Calculated properties

At the PBEsol level, (Sc, Nb) co-doped monoclinic HfO₂ (P21/c) with 3.12% Sc and 3.12% Nb on the cation sites (stress-free, one quasi-random Hf30ScNbO64 cell) (remark: not checked against measurements) shows a smallest pseudocubic lattice constant of 5.092 Å, an intermediate pseudocubic lattice constant of 5.170 Å and a longest cell edge in the pseudocubic setting of 5.267 Å. According to LDA, Fe-doped monoclinic Hf₀.₅Zr₀.₅O₂ (P21/c) with Fe on 18.8% of cation sites and charge-compensating vacancies on 4.69% of O sites (stress-free, one quasi-random Hf13Zr13Fe6O61 cell) (remark: not checked against measurements; an electronic state is unsure) has a smallest pseudocubic lattice constant of 5.062 Å, an intermediate pseudocubic lattice constant of 5.094 Å and a longest cell edge in the pseudocubic setting of 5.224 Å. At the r2SCAN level, antipolar orthorhombic (Pbca) HfO2 with Zr on 50% of the cation sites, with the dopants filling adjacent cation planes in turn, normal to the polar phase's a axis (stress-free, Hf16Zr16O64 cell) shows a smallest pseudocubic lattice constant of 5.025 Å, an intermediate pseudocubic lattice constant of 5.080 Å and a longest cell edge in the pseudocubic setting of 5.250 Å. According to r²SCAN+rVV10, Ca-doped monoclinic ZrO₂ (P21/c) with Ca on 3.12% of cation sites and charge-compensating vacancies on 1.56% of O sites (clamped to the polar phase's (001) plane at +2% biaxial strain, in its own lowest orientation, one quasi-random Zr31CaO63 cell) (remark: not checked against measurements) has a smallest pseudocubic lattice constant of 5.165 Å, an intermediate pseudocubic lattice constant of 5.166 Å and a longest cell edge in the pseudocubic setting of 5.378 Å. At the PBEsol level, antipolar orthorhombic (Pbca) Hf0.5Zr0.5O2 with Ga on 6.25% of the cation sites and compensating vacancies on 1.56% of the O sites (clamped to the polar phase's (001) plane at +1% biaxial strain, in its own lowest orientation, one quasi-random Hf15Zr15Ga2O63 cell) (remark: not checked against measurements) shows a smallest pseudocubic lattice constant of 4.961 Å, an intermediate pseudocubic lattice constant of 5.073 Å and a longest cell edge in the pseudocubic setting of 5.288 Å. According to r²SCAN+rVV10, Sc-doped monoclinic Hf₀.₅Zr₀.₅O₂ (P21/c) with Sc on 6.25% of cation sites and charge-compensating vacancies on 1.56% of O sites (clamped to the polar phase's (111) plane at +3% biaxial strain, in its own lowest orientation, one quasi-random Hf15Zr15Sc2O63 cell) (remark: not checked against measurements) has a smallest pseudocubic lattice constant of 4.982 Å, an intermediate pseudocubic lattice constant of 5.146 Å and a longest cell edge in the pseudocubic setting of 5.331 Å. At the r²SCAN+rVV10 level, Mg-doped monoclinic HfO₂ (P21/c) with Mg on 3.12% of cation sites and charge-compensating vacancies on 1.56% of O sites (clamped to the polar phase's (111) plane at +3% biaxial strain, in its own lowest orientation, one quasi-random Hf31MgO63 cell) (remark: not checked against measurements) shows a smallest pseudocubic lattice constant of 4.964 Å, an intermediate pseudocubic lattice constant of 5.122 Å and a longest cell edge in the pseudocubic setting of 5.317 Å. According to r2SCAN, tetragonal (P42/nmc) HfO2 with Y on 6.25% of the cation sites and compensating vacancies on 1.56% of the O sites (clamped to the polar phase's (111) plane at +2% biaxial strain, in its own lowest orientation, one quasi-random Hf30Y2O63 cell) (remark: not checked against measurements; the tetragonal cell is distorted, and is tetragonal only on average) has a smallest pseudocubic lattice constant of 5.106 Å, an intermediate pseudocubic lattice constant of 5.114 Å and a longest cell edge in the pseudocubic setting of 5.223 Å. According to LDA, Ge-doped monoclinic ZrO₂ (P21/c) with 12.5% of the cations substituted and the dopants clustered on neighboring sites (stress-free, Zr28Ge4O64 cell) (remark: not checked against measurements; the monoclinic phase is strongly distorted) has a smallest pseudocubic lattice constant of 5.050 Å, an intermediate pseudocubic lattice constant of 5.064 Å and a longest cell edge in the pseudocubic setting of 5.299 Å. At the r2SCAN level, tetragonal (P42/nmc) ZrO2 (clamped to the polar phase's (101) plane at -3% biaxial strain, in its own lowest orientation) (remark: not checked against measurements) shows a smallest pseudocubic lattice constant of 4.920 Å, an intermediate pseudocubic lattice constant of 5.134 Å and a longest cell edge in the pseudocubic setting of 5.259 Å. At the LDA level, Ti-doped tetragonal ZrO₂ (P42/nmc) with 6.25% of the cation sites substituted (stress-free, one quasi-random Zr30Ti2O64 cell) (remark: not checked against measurements) shows a smallest pseudocubic lattice constant of 5.020 Å, an intermediate pseudocubic lattice constant of 5.027 Å and a longest cell edge in the pseudocubic setting of 5.104 Å. According to LDA, Zr-doped tetragonal HfO₂ (P42/nmc) with 75% of the cation sites substituted (stress-free, one quasi-random Zr24Hf8O64 cell) has a smallest pseudocubic lattice constant of 5.024 Å, an intermediate pseudocubic lattice constant of 5.024 Å and a longest cell edge in the pseudocubic setting of 5.109 Å. According to PBEsol, monoclinic (P21/c) Hf0.5Zr0.5O2 with Y on 6.25% of the cation sites, Ti on 3.12% of the cation sites and compensating vacancies on 1.56% of the O sites (stress-free, one quasi-random Zr15Hf14Y2TiO63 cell) (remark: not checked against measurements) has a smallest pseudocubic lattice constant of 5.139 Å, an intermediate pseudocubic lattice constant of 5.197 Å and a longest cell edge in the pseudocubic setting of 5.288 Å. According to r²SCAN+rVV10, tetragonal (P42/nmc) Hf0.5Zr0.5O2 with Mg on 3.12% of the cation sites and compensating vacancies on 1.56% of the O sites (clamped to the polar phase's (001) plane at 0% biaxial strain, in its own lowest orientation, one quasi-random Zr16Hf15MgO63 cell) (remark: not checked against measurements) has a smallest pseudocubic lattice constant of 5.038 Å, an intermediate pseudocubic lattice constant of 5.065 Å and a longest cell edge in the pseudocubic setting of 5.241 Å. At the LDA level, (La, Ta) co-doped monoclinic HfO₂ (P21/c) with 6.25% La and 6.25% Ta on the cation sites (clamped to the polar phase's (001) plane at +2% biaxial strain, in its own lowest orientation, one quasi-random Hf28La2Ta2O64 cell) (remark: not checked against measurements) shows a smallest pseudocubic lattice constant of 5.104 Å, an intermediate pseudocubic lattice constant of 5.117 Å and a longest cell edge in the pseudocubic setting of 5.307 Å. According to r²SCAN+rVV10, Si-doped monoclinic ZrO₂ (P21/c) with 6.25% of cation sites substituted (clamped to the polar phase's (111) plane at -2% biaxial strain, in its own lowest orientation, one quasi-random Zr30Si2O64 cell) (remark: not checked against measurements; the monoclinic phase is strongly distorted) has a smallest pseudocubic lattice constant of 5.033 Å, an intermediate pseudocubic lattice constant of 5.193 Å and a longest cell edge in the pseudocubic setting of 5.374 Å.